| crystal | system | functional | electron affinity [eV] |
|---|---|---|---|
| HfSTe | nanosheet | DFT-PBE | 5.18 |